Calculated properties

Q: What does PET-MAD-S 1.6 (machine-learned potential) give for SnSc3 (Pm-3m)?
A: The polycrystalline longitudinal sound velocity is 4.832 km s⁻¹, the shear sound speed (polycrystalline) is 2.603 km s⁻¹ and the Debye temperature ΘD from the average sound velocity is 305.0 K.

Task: estimate the r2SCAN+D3(BJ)-ATM+SOC result for ordered LaCuAl0.5Ga2.5 (Amm2).
Answer: density of electronic states g(E) within roughly 0.4 eV on either side of the Fermi level 0.311 states/eV per atom and mixing energy relative to LaCuGa3 and LaCuAl3 in the I4mm structure 14.50 meV per atom

Task: estimate the r2SCAN meta-GGA result for a neutral arsenic vacancy (VAs) (site 2 of 4) in Ga6NAs4Sb (Cm) (pure-element reservoirs, 36-atom supercell).
Answer: E_form 1.84 eV

Q: What does HSE06 hybrid DFT give for a neutral nickel-on-sulfur antisite defect (NiS) (next to 3 Co and 1 Ni) in NiCo5S8 (I-4m2) (pure-element reservoirs, 28-atom supercell) (remark: doubtful: it includes the strain energy of another functional's geometry)?
A: The E_form is 3.21 eV.